First-principles data

r2SCAN meta-GGA run on ScGa₂AlO₆ (R3) (remark: doubtful) finished: m_h* (harmonic average over directions) = 2.063 m₀
PBE+U run on La2Ag2Hf3O10 (I4/mmm), on the lattice of La2Ag2Ti3O10 (remark: doubtful) finished: m_h* (harmonic average over directions) = 2.027 m₀
RPBE+U run on hafnium silicate (HfSiO₄) (Cmmm) finished: m_h* (harmonic average over directions) = 1.849 m₀
TPSS run on cubic strontium titanate, external pressure of 2 GPa (remark: doubtful) finished: m_h* (harmonic average over directions) = 1.124 m₀
DFT-LDA run on Zr₂GeSiO₈ (I4̄) (remark: doubtful) finished: m_h* (harmonic average over directions) = 1.490 m₀
DFT (PBEsol) run on K₂AgBi (Cmcm), +1.5% uniaxial deformation along [100] finished: m_h* (harmonic average over directions) = 1.289 m₀
r2SCAN meta-GGA run on MoSeTe, isolated sheet finished: m_h* (harmonic average over directions) = 0.621 m₀
rSCAN run on Sn3GeO8 (P2), -1% uniaxial strain along [010] (remark: doubtful) finished: m_h* (harmonic average over directions) = 2.213 m₀